First-principles data

Hf4ZrSe8Te2 in Cm, sheet, 1 layer by rVV10 => electronic density of states near the Fermi level (within about 0.2 eV) 0.156 states/eV per atom
TiTa2NbC4 in #123 by mTASK (remark: doubtful) => electronic density of states near the Fermi level (within about 0.2 eV) 0.306 states/eV per atom
HfPd4Al3 (11-20) surface in #166, 4.4 Å thin film by DFT-r2SCAN => electronic density of states near the Fermi level (within about 0.2 eV) 0.567 states/eV per atom
LaRuFeP2 (100) surface in #119, 9.8 Å thin film by DFT-HSE06 => electronic density of states near the Fermi level (within about 0.2 eV) 0.381 states/eV per atom
SrPdAs in #194 by DFT-PBEsol => electronic density of states near the Fermi level (within about 0.2 eV) 0.712 states/eV per atom
ScNi2P2 (100) surface in #139, 5.6 Å thin film by vdW-DF => electronic density of states near the Fermi level (within about 0.2 eV) 0.659 states/eV per atom
L21 MnRh2Al (110) surface, 8.4 Å thin film by DFT-r2SCAN => electronic density of states near the Fermi level (within about 0.2 eV) 0.572 states/eV per atom, spin polarization around the Fermi energy 26.37 %, largest local magnetic moment (spin contribution) 4.211 Bohr magnetons
CoNi2 in #71 by PBEsol+SOC => electronic density of states near the Fermi level (within about 0.2 eV) 0.942 states/eV per atom, largest local magnetic moment (spin contribution) 1.708 Bohr magnetons, max. abs. orbital moment on a single atom 0.073 Bohr magnetons
Zr4C2SbS (11-20) surface in #187, 5.1 Å thin film by DFT-HSE06 => electronic density of states near the Fermi level (within about 0.2 eV) 0.331 states/eV per atom
Y2RhSn (100) surface in #11, 11.6 Å thin film by DFT-HSE06 => electronic density of states near the Fermi level (within about 0.2 eV) 0.535 states/eV per atom
In2GaTe2Se (100) surface in #107, 4.2 Å thin film by HISS => electronic density of states near the Fermi level (within about 0.2 eV) 0.387 states/eV per atom
Zr2VFe3 (10-10) surface in #194, 13.0 Å thin film by DFT-PBEsol (remark: doubtful) => electronic density of states near the Fermi level (within about 0.2 eV) 1.170 states/eV per atom, spin polarization around the Fermi energy -12.30 %, largest local magnetic moment (spin contribution) 1.909 Bohr magnetons
V5Cr3 (110) surface in #123, 8.2 Å thin film by r²SCAN+rVV10 => electronic density of states near the Fermi level (within about 0.2 eV) 1.025 states/eV per atom
ZrTaC (110) surface in #12, 6.1 Å thin film by AM05 => electronic density of states near the Fermi level (within about 0.2 eV) 0.960 states/eV per atom
IrAl3 (100) surface in #136, 6.5 Å thin film by r²SCAN+D3(BJ) => electronic density of states near the Fermi level (within about 0.2 eV) 0.393 states/eV per atom
BaSrMgPd (11-20) surface in #160, 11.4 Å thin film by TASK => electronic density of states near the Fermi level (within about 0.2 eV) 0.620 states/eV per atom